With PBEsol on HSE06 geometries, we obtain for Au on Si's site next to interstitial Mn in diamond cubic Si (Fd-3m) (charge +1, spin 3/2, about C3v symmetry, nucleus: Si with 4 Si at 2.34 to 2.42 Å and 1 Mn at 2.51 Å, 2.51 Å from the atom with the most spin, mean of 3 alike) (remark: may be spin-contaminated; sensitive to the k-mesh; the isotropic part lacks core polarization) an A_iso(²⁹Si) of 2.23 MHz and an axial component b of the ²⁹Si hyperfine tensor (A∥ = a + 2b) of 2.11 MHz. With DFT-HSE06, we obtain for a La–Si defect pair (LaHf–SiHf) in HfZrO₄ (hafnium zirconium oxide) (Pc) (polar orthorhombic phase, Hf and Zr in alternate (001) planes, charge 0, spin 1/2, about C1 symmetry, nucleus: Si with 4 O at 1.66 to 1.69 Å, part of the defect, 3.0 Å from the atom with the most spin) (remark: a lower, rearranged state exists; the isotropic part lacks core polarization) an A_iso(²⁹Si) of 12.3 MHz and an axial component b of the ²⁹Si hyperfine tensor (A∥ = a + 2b) of -0.42 MHz. With PBEsol on HSE06 geometries, we obtain for substitutional Hg on the Si site (HgSi) in 4H-SiC (4H polytype, charge +1, spin 3/2, on the hexagonal site of Si, about C3v symmetry, nucleus: Si with 4 C at 1.86 to 1.88 Å, 1.86 Å from the atom with the most spin, mean of 3 alike, the higher in isotropic coupling's size of 2 such) (remark: the isotropic part lacks core polarization) an A_iso(²⁹Si) of 3.38 MHz and an axial component b of the ²⁹Si hyperfine tensor (A∥ = a + 2b) of -0.39 MHz. Calculations on a F–O defect pair (FO–ON) in sinoite (Si₂N₂O) (charge +1, spin 1/2, about C1 symmetry, nucleus: Si with 2 N at 1.71 Å and 1 O at 1.86 Å, with the most spin) with r²SCAN on HSE06 geometries (remark: this charge is never the stable one; the isotropic part lacks core polarization) yield an A_iso(²⁹Si) of -1390 MHz and an axial component b of the ²⁹Si hyperfine tensor (A∥ = a + 2b) of -57.6 MHz. With DFT-HSE06, we obtain for a B–B defect pair (BSi–BSi) in hafnon (HfSiO₄) (charge -1, spin 1/2, about C1 symmetry, nucleus: Si with 4 O at 1.62 to 1.63 Å, 3.21 Å from the atom with the most spin) (remark: this charge is never the stable one; the isotropic part lacks core polarization) an A_iso(²⁹Si) of 0.85 MHz and an axial component b of the ²⁹Si hyperfine tensor (A∥ = a + 2b) of -0.36 MHz. With DD-PBE0 on HSE06 geometries, we obtain for substitutional Hg on the Si site (HgSi) in β-Si₃N₄ (charge +1, spin 3/2, about C1 symmetry, nucleus: Si with 4 N at 1.71 to 1.74 Å, 1.74 Å from the atom with the most spin, the higher in isotropic coupling's size of 2 such) (remark: the ground state is unsure; the isotropic part lacks core polarization) an A_iso(²⁹Si) of 9.77 MHz and an axial component b of the ²⁹Si hyperfine tensor (A∥ = a + 2b) of -0.13 MHz. Calculations on a Hf–Sn defect pair (HfSi–SnSi) in low quartz (SiO₂) (charge +1, spin 1/2, about C1 symmetry, nucleus: Si with 4 O at 1.60 to 1.62 Å, 4.67 Å from the atom with the most spin) with DFT-HSE06 (remark: the isotropic part lacks core polarization) yield an A_iso(²⁹Si) of 0.62 MHz and an axial component b of the ²⁹Si hyperfine tensor (A∥ = a + 2b) of -0.12 MHz. With r²SCAN on HSE06 geometries, we obtain for a Si–vacancy defect pair (SiLa–VO) in hexagonal La₂O₃ (P3̄m1) (charge 0, spin 1/2, on the O site with 4 La at a mean 2.39 Å, about Cs symmetry, nucleus: Si with 3 O at 1.71 to 1.74 Å, part of the defect, 3.96 Å from the atom with the most spin) (remark: this charge is never the stable one; the isotropic part lacks core polarization) an A_iso(²⁹Si) of -40.9 MHz and an axial component b of the ²⁹Si hyperfine tensor (A∥ = a + 2b) of -2.04 MHz. Calculations on a La–Y defect pair (LaZr–YZr) in zircon-type ZrSiO₄ (charge 0, spin 1, about C1 symmetry, nucleus: Si with 4 O at 1.60 to 1.62 Å, 6.5 Å from the atom with the most spin) with DFT-HSE06 (remark: the defect's images may have set the spin's place; the isotropic part lacks core polarization) yield an A_iso(²⁹Si) of 15.7 MHz and an axial component b of the ²⁹Si hyperfine tensor (A∥ = a + 2b) of -0.17 MHz. With PBEsol on HSE06 geometries, we obtain for a C–Si defect pair (CO–SiAl) in alpha-Al₂O₃ (R3̄c) (charge +2, spin 1/2, about C1 symmetry, nucleus: Si with 5 O at 1.78 to 1.92 Å and 1 C at 1.87 Å, part of the defect, 1.87 Å from the atom with the most spin) (remark: the isotropic part lacks core polarization) an A_iso(²⁹Si) of 36.4 MHz and an axial component b of the ²⁹Si hyperfine tensor (A∥ = a + 2b) of 0.47 MHz. Calculations on substitutional Ni on the Si site (NiSi) in zinc-blende SiGe (F4̄3m) (an ordered alloy, charge +1, spin 1/2, about C3v symmetry, nucleus: Si with 4 Ge at 2.39 to 2.41 Å, 3.94 Å from the atom with the most spin, mean of 3 alike) with DD-PBE0 on HSE06 geometries (remark: sensitive to the k-mesh; the isotropic part lacks core polarization) yield an A_iso(²⁹Si) of -17.8 MHz and an axial component b of the ²⁹Si hyperfine tensor (A∥ = a + 2b) of -4.61 MHz. With DD-PBE0 on HSE06 geometries, we obtain for an Al–Si defect pair (AlHf–SiHf) in ferroelectric orthorhombic HfO₂ (charge 0, spin 1/2, about C1 symmetry, nucleus: Si with 4 O at 1.64 to 1.67 Å, part of the defect, 2.82 Å from the atom with the most spin) (remark: a lower, rearranged state exists; the electron may be partly the host's own; the isotropic part lacks core polarization) an A_iso(²⁹Si) of 3.10 MHz and an axial component b of the ²⁹Si hyperfine tensor (A∥ = a + 2b) of -0.34 MHz. Calculations on a Si–vacancy defect pair (SiAs–VAs) in GaAs (gallium arsenide) (charge -1, spin 1/2, about C1 symmetry, nucleus: Si with 4 Ga at 2.35 to 2.41 Å, part of the defect, 4.6 Å from the atom with the most spin) with r²SCAN on HSE06 geometries (remark: this charge is never the stable one; the isotropic part lacks core polarization) yield an A_iso(²⁹Si) of -0.09 MHz and an axial component b of the ²⁹Si hyperfine tensor (A∥ = a + 2b) of -0.46 MHz. With PBEsol on HSE06 geometries, we obtain for a Ge–Si defect pair (GeZr–SiZr) in monoclinic ZrO₂ (charge -1, spin 1/2, about C1 symmetry, nucleus: Si with 4 O at 1.65 to 1.71 Å, part of the defect, 3.95 Å from the atom with the most spin) (remark: this charge is never the stable one; the isotropic part lacks core polarization) an A_iso(²⁹Si) of -3.59 MHz and an axial component b of the ²⁹Si hyperfine tensor (A∥ = a + 2b) of 0.23 MHz.